Simulation summary

compound & space group & system & functional & remark & result \\
\hline
antipolar orthorhombic Pbca ZrO$_2$ with a europium cation fraction of 6.25% and a compensating oxygen-vacancy concentration of 1.56% of O sites & - & zero stress, one Zr$_{30}$Eu$_2$O$_{63}$ special quasirandom structure (SQS) & DFT (PBEsol) & not checked against measurements & min(a$_{pc}$, b$_{pc}$, c$_{pc}$) 5.044 angstrom; pseudocubic lattice parameter b$_{pc}$, with a$_{pc}$ ≤ b$_{pc}$ ≤ c$_{pc}$ 5.105 angstrom; longest pseudocubic lattice parameter 5.265 angstrom \\
w-AlN & - & (V$_{\mathrm{N}}$ + Ge$_{\mathrm{Al}}$) complex, charge +1, spin 1/2, about Cs symmetry, nucleus: N with 4 Al at 1.86 to 1.92 Å, 4.36 Å from the atom with the most spin, mean of 2 alike & PBEsol on HSE06 geometries & - & ¹⁴N isotropic hyperfine coupling constant 8.56 MHz; ¹⁴N anisotropic hyperfine constant b (A∥ = a + 2b) 1.22 MHz; quadrupolar coupling constant C$_Q$ for nitrogen-14 0.37 MHz; site spin magnetisation (Voronoi-cell integration) 0.027 electrons \\
chlorine-passivated Si(100)-2×1 surface with a single Cl on every dimer atom & - & F atom (in F2Si; bonded to Si; one of 2 alike) of reacted SiF2 (turned into ClF2Si (with Cl from the slab, on Si)), surface coverage 0.85 nm⁻² & HSE06 ΔSCF on r2SCAN+rVV10 geometries & not checked against measurements; other products may be lower & F 1s core-electron binding energy shift (ΔCEBE) relative to F bound to Si in an isolated SiF$_2$ molecule -1.42 eV \\
HfO$_2$ on SiO$_2$/Si(001) & - & Hf atom (bonded to 5 O at 1.91 to 2.17 Å; 2.5 Å from the defect's centre; at the SiO2/HfO2 interface nearest the channel's upper face) at an O vacancy (charge 0; 0.9 Å into the amorphous SiO2 from the SiO2/HfO2 interface nearest the channel's upper face) in a stack & r2SCAN ΔSCF on HSE06 geometries & atoms' shifts narrowly missed their lab check; one small model of the interface; includes a wider rearrangement of the stack; its carriers may lie in a trap of the stack's own; atoms move off their sites; a lower structure may be missing; a final state kept from drawing electrons into an empty level; the frozen core made Hf's shifts 21% too large in test molecules & Hf 4f CLS vs. mean BE inside defect-free a-HfO$_2$ 0.24 eV \\
amorphous In-Ga oxide (In:Ga = 2:1) & - & O atom (bonded to 2 In and 1 Ga; 3.87 Å from the defect) at interstitial H (charge +1; as a hydroxyl; nearest metals Ga at 2.4 Å, In at 2.6 Å, Ga at 2.7 Å, In at 2.7 Å and Ga at 2.8 Å) & LAK on r2SCAN geometries & such values missed their lab check; a learned potential made the glass & ¹⁷O C_Q 5.22 MHz \\
the reaction Ir(CH2CHCHCH2)(Cp)* → Ir(CH2CHCHCH2)* + (Cp)* on Ir(111) precovered with 7.4 O per nm² & - & 1.61 nm² cell & harmonic transition-state theory on rev-vdW-DF2 & this method missed its lab check on clean surfaces' barriers; DFT didn't follow the whole path; may be too fast, as any rise to the separated fragments isn't counted & log10 k$_f$(200 °C) in s⁻¹ 0.1; log10 k$_f$(300 °C) in s⁻¹ 2.5; log10 k$_f$(400 °C) in s⁻¹ 4.2 \\
wurtzite GaN & P63mc & Ge on Ga's site next to interstitial N, in its lowest form at each charge & hybrid DFT (HSE06) & not checked against measurements & change in defect formation energy at -1.5% volumetric strain under hydrostatic deformation, charge state 0 207 meV; change in defect formation energy at +1.5% volumetric strain under hydrostatic deformation, charge state 0 -200 meV; change in defect formation energy at +2% biaxial strain in the (001) plane for charge state 0 -468 meV; change in defect formation energy at -1% strain under uniaxial stress along [100] for charge state 0, most favorable orientation 4 meV; change in defect formation energy at +1% strain under uniaxial stress along [100] for charge state 0, most favorable orientation -115 meV \\
monoclinic HfO$_2$ & P2$_1$/c & point defect Ir$_{\mathrm{i}}$, charge +2, spin 1/2, about Ci symmetry, nucleus: Hf with 7 O at 2.04 to 2.25 Å and 1 Ir at 2.58 Å, 2.58 Å from the atom with the most spin, mean of 2 alike & DD-PBE0 on HSE06 geometries & hardly checked against measurements for such a metal; the isotropic part lacks core polarization & isotropic hyperfine coupling constant of ¹⁷⁷Hf -4.00 MHz; dipolar ¹⁷⁷Hf hyperfine coupling constant T (A∥ = a$_{iso}$ + 2T) 0.49 MHz \\
dissociation of adsorbed Ni(CH$_2$CHCH$_2$)$_2$ into Ni(CH$_2$CHCH$_2$)(CH$_2$CCH$_2$)* and H* on Si-terminated NiSi$_2$(111) bearing 5.2 CH$_2$CHCH$_2$ per nm² & - & periodic surface cell of 1.15 square nanometres & harmonic transition-state theory on optB88-vdW//rev-vdW-DF2 & the same calculation in rev-vdW-DF2 missed its lab check on clean surfaces' barriers; the surface itself rearranges; it may split as it lands; the layer has a lower arrangement that the search missed; the search may have missed a lower arrangement of the layer; may be too fast, as any rise to the separated fragments isn't counted & log10 k$_f$(200 °C) in s⁻¹ -16.3; log10 k$_f$(300 °C) in s⁻¹ -11.5; log10 k$_f$(400 °C) in s⁻¹ -8.1 \\
isolated Ag_ad on Au(111) (biaxial tension, ε = 3%) & - & - & r2SCAN+rVV10 & - & nearest-neighbour distance to Au at the preferred adsorption site 2.69 angstrom; elevation above the unadsorbed surface's outermost atom at the energetically lowest site 1.91 angstrom; Bader charge at the most stable site 0.23 e; adatom local spin magnetic moment, magnitude, by Hirshfeld analysis at the energetically most favorable site 0.00 μB; ΔE$_{hcp}$-fcc 0.039 eV \\
H/Si$_{0.5}$Ge$_{0.5}$(100)-(2×1) with two H per dimer (one on each atom) & - & band of the C-C stretch of CH3 bonded to C (mixed with the rock of CH3 bonded to C; the higher in wavenumber of 2 such; 3 modes per cell) at the reacting site after the step Si-H* + Hf(NEtMe)4 → Si-Hf(NEtMe)3* + HNEtMe, slab model with a cell area of 1.2 nm² & rev-vdW-DF2 & not checked against measurements; one random arrangement of the alloy; the product may have lower forms & IR band intensity per simulation cell (electric field along the surface normal) 3.2 km/mol \\
interstitial H in amorphous In-Si-Zn oxide (In:Si:Zn = 3:1:2) & - & 145-atom sample no. 6 & DFT (r2SCAN) & a learned potential made the glass; the activation energy is too high, to judge by measurements on In-Ga-Zn oxides & long-range migration barrier from the lowest-energy site, charge state +1 1.12 eV \\
amorphous oxide of Ga and Zn in the atomic ratio 2:1 & - & Ga atom (bonded to 5 O at 1.87 to 1.98 Å), pristine structure from quench run 7 & HSE06 on r2SCAN geometries & such values missed their lab check; a learned potential made the glass & nuclear quadrupole coupling constant C_Q of ⁷¹Ga -7.4 MHz \\
Cu(acac)2/O$_3$ thermal ALD process for Cu on Cu(111) & - & doses: 10 Pa for 2 s then 100 Pa for 10 s, with 5 s purges, acac: acetylacetonate & a mean-field microkinetic model on optB88-vdW//rev-vdW-DF2 (worse than guessing on published processes) & this model missed its lab check; the growth of metal is probably false, as such processes give oxides; the precursor already loosens a ligand as it lands; the model has no sink for the precursor's carbon, so any that stays limits growth; no sign that the precursor is stable; saturation is unsure, as dense layers rebuild the surface & highest temperature of the ALD window, scanned from 50 to 400 °C 350 °C \\
amorphous multicomponent oxide with In, Ga and Zn cations in a mole ratio of 1:4:1 & - & O atom (bonded to 1 In and 2 Ga; 3.03 Å from the defect) at interstitial H (charge +1; as a hydroxyl; nearest metals Ga at 2.4 Å, Ga at 2.4 Å, Ga at 2.8 Å, Zn at 3.0 Å and Ga at 3.1 Å) & HSE06 on r2SCAN geometries & such values missed their lab check; a learned potential made the glass & ¹⁷O C_Q 5.48 MHz \\
Ruddlesden-Popper Sr3Ti2O7 & - & (001) film clamped to the lattice of SrRuO3, space group I4/mmm, the ideal Ruddlesden-Popper cell's axes a ≤ b & r2SCAN+rVV10 & this method missed its lab check; r2SCAN+rVV10 missed a lab check of how strain shifts anatase's soft mode & a-axis soft-mode contribution normalized to the a-axis ionic dielectric constant 0.79; ratio of the soft-mode dielectric strength to the ionic permittivity along b 0.79 \\
amorphous oxide of Ga and Zn in the atomic ratio 5:1 & - & O atom (neighbours Ga at 1.81 Å (which has 5 O), Ga at 1.83 Å (5 O), Zn at 1.99 Å (4 O); 3.27 Å from the defect) at an O vacancy holding one H (charge -1; as H on metal; the missing O was bonded to 2 Ga and 2 Zn; nearest metals Zn at 1.6 Å, Ga at 1.8 Å, Ga at 2.1 Å, Zn at 2.2 Å and Ga at 3.2 Å) & HSE06 on r2SCAN geometries & such values missed their lab check; a learned potential made the glass; metals trap two of the electrons & ¹⁷O C_Q 4.84 MHz; EFG asymmetry parameter η 0.53 \\
silyl-transfer reaction InF$_3$ + Si$_2$Cl$_6$ → In(SiCl$_3$)F$_2$ + SiCl$_3$F in the gas phase & - & - & ωB97X-D3(BJ) & - & ΔS of reaction at 1 bar and 298 K 16.6 J/(mol K); change in zero-point energy on reaction 2.3 kJ mol⁻¹ \\
clean InP(001)-2×4 with mixed dimers & - & reaction As(CH3)3(g) → As(CH3)2* + CH3* (dissociative adsorption; As(CH3)2 goes to the P atom and CH3 to the In atom) at the two atoms of one dimer (bare In and bare P), 2.77 nm² cell & RPBE//r2SCAN+rVV10 & not checked against measurements & energy of adsorption of the unreacted species (exothermic taken as negative) -0.35 eV; ΔE$_{rxn}$ (separated reactants → product) -0.14 eV \\
the gas-phase protolysis MoOCl2F2 + HF → MoOClF3 + HCl & - & - & transition-state theory with Eckart tunneling on ωB97M-V//ωB97X-D3(BJ) & this method missed its lab check on rates & log10 per-collision reaction probability (HPL, 100 °C) -7.4; log10 per-collision reaction probability (HPL, 200 °C) -6.8; log10 per-collision reaction probability (HPL, 300 °C) -6.3; log10 per-collision reaction probability (HPL, 400 °C) -6.0 \\
NbAl3 & I4/mmm & D022 structure, in tension along [111], other stresses relaxed & DFT (r2SCAN) & past the first instability in r2SCAN & stored elastic energy at 15% elongation 208.5 meV atom⁻¹; stored elastic energy at 17.5% elongation 263.3 meV atom⁻¹; stored elastic energy at 20% elongation 318.3 meV atom⁻¹; stored elastic energy at 22.5% elongation 372.7 meV atom⁻¹; stored elastic energy at 25% elongation 426.6 meV atom⁻¹; stored elastic energy at 27.5% elongation 479.6 meV atom⁻¹ \\
amorphous In-Ga oxide (In:Ga = 1:5) & - & Ga atom (bonded to 5 O at 1.88 to 2.00 Å) (the higher in coupling of 2 such), defect-free, quenched sample 4 & DFT (r2SCAN) & such values missed their lab check; a learned potential made the glass & nuclear quadrupole coupling constant C_Q of ⁷¹Ga 8.5 MHz; EFG asymmetry parameter η 0.49 \\
the aqueous cleavage of the Si-Si bond of SiH(OH)-SiH2 in the ring SiH(OH)(SiH2)5 (a cluster model of amorphous silicon) by OH⁻ & - & 3 further explicit waters, etchant at 1 mol/L, associative path & PBE0-D3(BJ)/SMD//B3LYP-D4 & this method missed its lab check & Gibbs free energy of the product complex relative to the separated reactants at 25 °C -80.9 kJ mol⁻¹ \\
amorphous Ga2O3 & - & O atom (bonded to 3 Ga; 2.92 Å from the defect) at an O vacancy (charge +2; the missing O was bonded to 3 Ga; nearest metals Ga at 1.4 Å, Ga at 2.0 Å, Ga at 2.3 Å, Ga at 2.7 Å and Ga at 3.3 Å) & DFT (r2SCAN) & not checked against measurements; a learned potential made the glass; without the cell's charged background, about 0.2 eV higher per unit of positive charge; with the core hole its sign may differ & O 1s binding energy shift without final-state effects, relative to the O average in the defect-free film 0.32 eV; defect-induced initial-state shift in the O 1s binding energy of the same atom -0.15 eV \\